formula; symmetry; method; remark; result
amorphous Fe-Ta (9 at.% Ta, balance Fe); -; r²SCAN; a learned potential made the glass; E 153.145 GPa
Ti2FeCo3; R-3m; r²SCAN; -; "E 189 GPa; universal anisotropy factor AU 1.5"
amorphous Zr-Ni (46 at.% Ni, balance Zr); -; r²SCAN; "a learned potential made the glass; the density missed its lab check"; "E 70.634 GPa; mean coordination by solid-angle shells 12.197; mean bond length by solid-angle shells 2.903 Å"
amorphous Fe72B19Ti9; -; r²SCAN; "a learned potential made the glass; the density missed its lab check"; "E 153.288 GPa; mean coordination by solid-angle shells 12.215; mean bond length by solid-angle shells 2.505 Å"
amorphous Fe-B-Ta (19 at.% B and 9 at.% Ta, balance Fe); -; r²SCAN; "a learned potential made the glass; the density missed its lab check"; "E 155.213 GPa; mean coordination by solid-angle shells 12.160; mean bond length by solid-angle shells 2.512 Å"
amorphous Fe-P-Si (23 at.% P and 15 at.% Si, balance Fe); -; r²SCAN; a learned potential made the glass; E 144.328 GPa
amorphous W65Mo35; -; r²SCAN; a learned potential made the glass; E 178.679 GPa
amorphous Zr75Mo25; -; r²SCAN; a learned potential made the glass; E 53.219 GPa
amorphous Fe71B22C7; -; r²SCAN; a learned potential made the glass; E 173.577 GPa
amorphous Cu-Mo (42 at.% Mo, balance Cu); -; r²SCAN; a learned potential made the glass; E 107.734 GPa
amorphous Ni-Nb-B-Ta (21 at.% Nb, 9 at.% B and 9 at.% Ta, balance Ni); -; r²SCAN; "a learned potential made the glass; the density missed its lab check"; "E 136.955 GPa; mean coordination by solid-angle shells 11.917; mean bond length by solid-angle shells 2.579 Å"
amorphous Fe-Ni-B (16 at.% Ni and 15 at.% B, balance Fe); -; r²SCAN; a learned potential made the glass; E 147.638 GPa
amorphous Ni-Hf-Zr (25 at.% Hf and 20 at.% Zr, balance Ni); -; r²SCAN; "a learned potential made the glass; the density missed its lab check"; "E 82.721 GPa; mean coordination by solid-angle shells 12.003; mean bond length by solid-angle shells 2.801 Å"
amorphous Zr-Si-W (18 at.% Si and 16 at.% W, balance Zr); -; r²SCAN; a learned potential made the glass; E 98.945 GPa
amorphous Fe-B-Co (23 at.% B and 12 at.% Co, balance Fe); -; r²SCAN; a learned potential made the glass; E 161.922 GPa
amorphous Co75B19C6; -; r²SCAN; a learned potential made the glass; E 163.586 GPa